Simulation summary

* antimony trisulfide, two-dimensional (2D) nanosheet, +0.8% uniaxial strain along the shortest lattice vector: HSE06@PBE calculated band gap 1.19 eV